Simulation summary

Formula; Space group; System; Functional; Remark; ΔHf [eV atom⁻¹]
Ag4Ir5; I4/mmm, no. 139; -; OFR2; doubtful: it includes the strain energy of another functional's geometry; 0.10
ZnSnSe; P3m1, no. 156; -; DFT-HSE06; -; -0.17
Ir4Mg3Si; I4/mmm; -; DFT-HSE06; -; -0.62
Rh3Ga; I4/mmm, no. 139; -; PET-OMat-S (machine-learned potential); -; -0.32
Lu9Al3SO2; P-3m1, no. 164; -; SevenNet-l3i5 (machine-learned potential); -; -1.18
CeSc2In3; P4/mmm, no. 123; -; PET-OMat-S (machine-learned potential); -; -0.42
Ti4RuZn; P4/mmm, no. 123; -; DFT-r2SCAN; -; -0.38
TiCrNb2C4; C2/m, no. 12; -; DFT-PBEsol; -; -0.50
CH3Br; Cmc2_1, no. 36; -; r²SCAN+D3(BJ); -; -0.27
PdAgSn6; P-1, no. 2; -; DFT-PBEsol; -; -0.13
NiMgAs; F-43m, no. 216; -; mBEEF; -; -0.48
BeCd3SeTe3; Amm2, no. 38; -; DFT-PBEsol; -; -0.39
CuAgAl2S2Te2; P1, no. 1; P1 ordering, 58% unlike pairs; MACE-MPA-0 (machine-learned potential); -; -0.53
Hf2MoGe2; P4/mbm, no. 127; -; DFT-r2SCAN; -; -0.66
Ba2CaWO6; C2/m, no. 12; -; optB88-vdW; -; -3.27
SO2; Aea2, no. 41; -; DFT (LDA); doubtful: it includes the strain energy of another functional's geometry; -1.25